Computed values

According to r2SCAN+rVV10, the reaction Mo(CO)6 → Mo(CO)5* + CO* at a full inhibitor layer of acetylacetone (enol) (bound by Hacac → C5H7O2* + ½ H2; 3.4 per nm²), less one molecule per cell, on bare TiN(100) (1.78 nm² cell) (remark: not checked against measurements; the top may be a constrained point on the way into the layer) has an apparent barrier (transition state vs. separated reactants) of -0.21 eV, an activation barrier from the adsorbed state of 0.22 eV and an inhibitor-induced shift in transition-state energy (inhibited minus uninhibited surface, each at its best site) of 0.88 eV.
According to ωB97M-V//r2SCAN+rVV10, the reaction N-H* + Hf(NMe2)4 → N-Hf(NMe2)3* + HNMe2 (Hf(NMe2)4 = tetrakis(dimethylamido)hafnium) at a full inhibitor layer of (dimethylamino)trimethylsilane (bound by SiMe3(NMe2) + H* → SiC3H9* + C2H7N; 2.5 per nm²) on amorphous Si₂N₂O surface model with NH₂, OH and NH groups at respective areal densities of 1.7, 3.4 and 3.4 nm⁻² (supercell area of 1.18 nm²) (remark: not checked against measurements; its edge-sharing tetrahedra may be unusually reactive; one patch of a glass that a learned potential made; the slab has a lower form) has an apparent barrier (transition state vs. separated reactants) of 1.14 eV, an activation barrier from the adsorbed state of 1.98 eV, an inhibitor-induced shift in transition-state energy (inhibited minus uninhibited surface, each at its best site) of 2.21 eV, a reaction energy to the adsorbed products, relative to the separated reactants of 0.53 eV and an overall energy change of reaction from isolated reactants to isolated products of 0.71 eV.
According to rev-vdW-DF2//r2SCAN+rVV10, the reaction Ru(EtCp)2 → C14H17Ru* + H* (by C-H scission; Ru(EtCp)2 = bis(ethylcyclopentadienyl)ruthenium) at a full inhibitor layer of 1,2,4-triazole (bound by triazole → C2H2N3* + ½ H2; 5.4 per nm²) on bare Cu(111) surface (supercell area of 1.48 nm²) (remark: not checked against measurements; a lower path may exist; the inhibitors move aside, over an unknown barrier) has an apparent barrier (transition state vs. separated reactants) of 1.47 eV, an activation barrier from the adsorbed state of 2.25 eV and an inhibitor-induced shift in transition-state energy (inhibited minus uninhibited surface, each at its best site) of 1.13 eV.
At the r2SCAN+rVV10 level, the reaction HfCp(NMe2)3 → C11H22HfN3* + H* (by C-H scission; HfCp(NMe2)3 = (cyclopentadienyl)tris(dimethylamido)hafnium) at a full inhibitor layer of butyltrihydroxysilane (bound by Si(nBu)(OH)3 → SiC4H11O3* + ½ H2; 5.4 per nm²), less one molecule per cell, on bare W(110) surface (supercell area of 1.48 nm²) (remark: not checked against measurements; from a constrained structure, not a true saddle; the reference layer relaxed to a lower form) shows an apparent barrier (transition state vs. separated reactants) of 5.14 eV, an activation barrier from the adsorbed state of 5.90 eV and an inhibitor-induced shift in transition-state energy (inhibited minus uninhibited surface, each at its best site) of 8.35 eV.
According to r2SCAN+rVV10, the reaction MoF6 → MoF5* + F* at a full inhibitor layer of acetylacetone (enol) (bound by Hacac → C5H7O2* + ½ H2; 3.3 per nm²) on bare Mo(110) surface (supercell area of 1.54 nm²) (remark: not checked against measurements) has an apparent barrier (transition state vs. separated reactants) of -0.09 eV and an inhibitor-induced shift in transition-state energy (inhibited minus uninhibited surface, each at its best site) of 3.29 eV.
At the optB88-vdW//r2SCAN+rVV10 level, the reaction O-H* + GaCl3 → O-GaCl2* + HCl on amorphous HfO2 with 6.7 OH per nm² (1.19 nm² cell) (remark: r2SCAN+rVV10 missed its lab check on barriers; a lower path may exist; one patch of a glass that a learned potential made; the products lie above the transition state; the saddle covers only an earlier part of the step) shows an apparent barrier (transition state vs. separated reactants) of -1.09 eV.
According to r2SCAN+rVV10, the reaction Ru(tmm)(CO)3 → Ru(tmm)(CO)2* + CO (Ru(tmm)(CO)3 = tricarbonyl(trimethylenemethane)ruthenium) at a full inhibitor layer of 1,3-diisopropylimidazol-2-ylidene (bound by IiPr + H* → C9H17N2*; 0.7 per nm²) on OH-terminated amorphous SiO₂ (4.1 OH nm⁻²) (supercell area of 1.45 nm²) (remark: not checked against measurements; an unconfirmed saddle; one patch of a glass that a learned potential made; the slab has a lower form) has an apparent barrier (transition state vs. separated reactants) of 1.08 eV, an activation barrier from the adsorbed state of 1.75 eV and an inhibitor-induced shift in transition-state energy (inhibited minus uninhibited surface, each at its best site) of 0.04 eV.
At the optB88-vdW//r2SCAN+rVV10 level, the reaction O-H* + Hf(NMe2)4 → O-Hf(NMe2)3* + HNMe2 (Hf(NMe2)4 = tetrakis(dimethylamido)hafnium) at a full inhibitor layer of (dimethylamino)trimethylsilane (bound by SiMe3(NMe2) + H* → SiC3H9* + C2H7N; 2.8 per nm²) on OH-terminated wurtzite ZnO(0001) with a bridging hydroxyl density of 5.6 nm⁻² (supercell area of 1.44 nm²) (remark: not checked against measurements; the polar slab has an unscreened field) shows an apparent barrier (transition state vs. separated reactants) of 2.44 eV, an activation barrier from the adsorbed state of 3.20 eV, an inhibitor-induced shift in transition-state energy (inhibited minus uninhibited surface, each at its best site) of 5.33 eV, a reaction energy to the adsorbed products, relative to the separated reactants of 1.65 eV and an overall energy change of reaction from isolated reactants to isolated products of 0.92 eV.
According to r2SCAN+rVV10, the reaction O-[C5H10F3Si]* + MoO2Cl2 → O-MoOCl2(O[C5H10F3Si])* at a full inhibitor layer of (dimethylamino)dimethyl(3,3,3-trifluoropropyl)silane (bound by SiMe2(C2H4CF3)(NMe2) + H* → SiC5H10F3* + C2H7N; 1.8 per nm²) on OH-terminated amorphous Al₂O₃ (7.2 OH nm⁻²) (supercell area of 1.11 nm²) (remark: not checked against measurements; one patch of a glass that a learned potential made; the slab has a lower form) has an apparent barrier (transition state vs. separated reactants) of 0.49 eV, an activation barrier from the adsorbed state of 0.94 eV and a reaction energy to the adsorbed products, relative to the separated reactants of -0.78 eV.
At the optB88-vdW//r2SCAN+rVV10 level, the reaction MoO2Br* + H2 → MoHO2* + HBr on amorphous Ta₂O₅ surface of 4.7 OH/nm² carrying the O-MoO₂Br* product of the MoO₂Br₂ step O-H* + MoO₂Br₂ → O-MoO₂Br* + HBr (supercell area of 1.27 nm²) (remark: not checked against measurements; one patch of a glass that a learned potential made; the precursor's own reaction is doubtful; the slab has a lower form) shows an apparent barrier (transition state vs. separated reactants) of 1.46 eV, a reaction energy to the adsorbed products, relative to the separated reactants of 1.17 eV, an overall energy change of reaction from isolated reactants to isolated products of 1.55 eV and a gaseous product desorption energy of 0.38 eV.
At the r2SCAN+rVV10 level, the reaction MoO2Cl2 → MoO2Cl* + Cl* at a full inhibitor layer of pyridine (bound by pyridine → C5H4N* + ½ H2; 5.2 per nm²) on bare cubic-phase TaN(100) with a distortion (supercell area of 1.54 nm²) (remark: not checked against measurements; the ideal slab's distortion is peculiar to this cell; the reference layer relaxed to a lower form) shows an apparent barrier (transition state vs. separated reactants) of 1.47 eV, an inhibitor-induced shift in transition-state energy (inhibited minus uninhibited surface, each at its best site) of 7.39 eV and a reaction energy to the adsorbed products, relative to the separated reactants of 0.20 eV.
According to optB88-vdW//r2SCAN+rVV10, the reaction MoOCl4 → MoCl4* + O* on Si0.5Ge0.5(100)-(2×1), with one H on each dimer atom (1.22 nm² cell) (remark: r2SCAN+rVV10 missed its lab check on barriers; a higher saddle may lie on the way; one random arrangement of the alloy; other bonds change too) has an apparent barrier (transition state vs. separated reactants) of 0.00 eV.